Computed values

- wurtzite AlN with Mg on 25% of the cation sites and Zr on 25% of the cation sites, with the dopants filling whole columns along c, stress-free, Al24Mg12Zr12N48 cell: r2SCAN+rVV10 (remark: not checked against measurements) lattice parameter a 3.330 Å, unit-cell parameter c 4.987 Å
- AlN, layered hexagonal, buckling suppressed by constraint, B dopant on 6.25% of cation sites, zero pressure, one Al45B3N48 SQS: DFT-r2SCAN (remark: not checked against measurements) lattice parameter a 3.226 Å, unit-cell parameter c 4.257 Å
- wurtzite AlN with Fe on 4.17% of the cation sites, stress-free, one quasi-random Al46Fe2N48 cell: DFT-PBEsol (remark: not checked against measurements) lattice parameter a 3.117 Å, unit-cell parameter c 4.991 Å
- substoichiometric polar Pca2_1 ZrO2 with uncompensated oxygen vacancies occupying 1.56% of the O sublattice, (001)-oriented film, 0% biaxial strain, Zr32O63 supercell: DFT (LDA) (remark: not checked against measurements) lattice parameter a 5.213 Å, lattice constant b 5.016 Å, unit-cell parameter c 5.020 Å
- InP3 (space group No. 166): DFT-r2SCAN a-axis length of the hexagonal cell 7.485 Å, c (hexagonal axes) 10.084 Å
- polar Pca2₁ phase of HfO2 with 12.5 cat.% Lu and compensating vacancies on 3.12% of O sites, zero pressure, one Hf28Lu4O62 SQS: r2SCAN+rVV10 (remark: not checked against measurements) lattice parameter a 5.231 Å, lattice constant b 5.045 Å, unit-cell parameter c 5.094 Å
- NaCl-type GaN with Sc substituting 4.17% of the cations, zero pressure, one Ga46Sc2N48 SQS: r2SCAN+rVV10 lattice parameter a 4.223 Å
- Mg/Si co-substituted wurtzite AlN with cation-site fractions of 8.33% Mg and 8.33% Si, (0001) film, biaxial strain ε = +3%, one quasi-random cation arrangement in an Al40Mg4Si4N48 cell: DFT (LDA) (remark: not checked against measurements) lattice parameter a 3.187 Å, unit-cell parameter c 4.848 Å